CuInSi2O6 [R3] by MACE-MPA-0 (machine-learned potential) -> bulk modulus B_0 165 GPa
Al3Se2S [C2/m], C2/m order by PET-MAD-S 1.6 (machine-learned potential) -> arithmetic mean of the Voigt and Reuss shear moduli 36.50 GPa, polycrystalline Young's modulus (Hill) 92.49 GPa, highest Γ-point phonon frequency of the simulation cell 329.9 cm^-1, relative energy E_rel (reference: Immm ordering) 0.348 meV atom⁻¹, ν (Hill average) 0.267, longitudinal sound velocity v_l (polycrystalline) 5.352 km s⁻¹
AuAlTe2 [I-42d] by DFT (PBEsol) -> formation energy per atom -0.2 eV atom⁻¹
CoNi8 [I4/mmm] by HSE06 hybrid DFT -> net magnetic moment μ 0.9 Bohr magnetons per atom